First-principles data

Within r2SCAN, monoclinic Ca₃S₂BrCl (No. 8) is found to have an incompressibility of 33 GPa. rhombohedral Lu₂SnN (No. 166) was studied in PBEsol, where its electron-phonon resistivity at 300 K equals 16.9 micro-ohm cm.